{"compound": "Co₃Ni₁₂Rh", "space_group": "P4/mmm", "method": "DFT-r2SCAN", "field gradient Vzz (Rh) [×10²¹ V/m²]": -1.00, "field gradient's asymmetry (Rh)": 0.00}
{"compound": "GdHBrF", "space_group": "R-3m", "method": "r2SCAN+rVV10", "field gradient Vzz (F) [×10²¹ V/m²]": 1.47, "field gradient's asymmetry (F)": 0.00}